First-principles data

Compound & Space group & System & Theory & Remark & Result \\
\hline
ZrW$_{3}$Si$_{4}$ & Pmm2 & +1% uniaxial strain along [010], other dimensions held & DFT-PBEsol & - & calculated E$_{g}$ 0.0 eV \\
YSc$_{4}$N$_{5}$ & R$\bar{3}$m & - & PET-MAD-S 1.6 (machine-learned potential) & - & Hill shear modulus 154.0 GPa; Young's modulus E in the Hill approximation 360.1 GPa; stiffness matrix element C11 381.0 GPa; stiffness matrix element C12 81.60 GPa; stiffness matrix element C13 76.58 GPa; stiffness matrix element C33 401.4 GPa \\
Mo2Al & Fm-3m & - & DFT-PBE & - & density of states within about 0.2 eV of the Fermi energy 1.199 states/eV per atom; Fermi velocity averaged over the Fermi surface 3.444 10⁵ m/s \\
BeSc$_{2}$P$_{2}$S & P$\bar{6}$m2 & - & DFT-PBE & doubtful: the cell is unstable against strain in DFT & stiffness matrix element C11 89.77 GPa; stiffness matrix element C12 41.59 GPa; stiffness matrix element C13 45.85 GPa; stiffness matrix element C33 184.8 GPa; stiffness matrix element C44 -30.37 GPa \\
GaAl2Sb3 & Cc & - & RPBE & - & calculated E$_{g}$ (direct) 1.045 eV \\
W$_{2}$MoGe$_{3}$Si$_{3}$ & Cm & -1.5% biaxial strain in the (001) plane & DFT-PBE & - & density of states within about 0.2 eV of the Fermi energy 0.153 states/eV per atom; ΔE vs. the undeformed cell 9.845 meV per atom; average in-plane normal stress (+ tensile, − compressive) -7.263 GPa \\
BaCaRu2O6 & P4/mmm & on the lattice of BaCaSn2O6 & DFT-PBEsol & - & net spin moment 0.4 μB per atom \\
caesium sulfide & Fm$\bar{3}$m & - & DFT-PBE & - & static relative permittivity 8 \\
copper & Im$\bar{3}$m & - & DFT (r2SCAN) & doubtful: it includes the strain energy of another functional's geometry & ΔE vs. FCC 40.39 meV per atom \\
Cu4Co6SO12 & Fmm2 & - & DFT (r2SCAN) & - & highest spin magnetic moment among all atomic sites 2.760 μ_B \\
IrNbS4 & - & sheet, on the lattice of TaNbS4 & hybrid DFT (HSE06) & - & calculated E$_{g}$ (direct) 0.975 eV \\
mercury(II) oxide & P3$_{2}$21 & -1.5% biaxial strain in the (0001) plane & MACE-MPA-0+D3(BJ) (machine-learned potential) & - & ΔE vs. the undeformed cell 1.543 meV per atom; average in-plane normal stress (+ tensile, − compressive) -1.004 GPa \\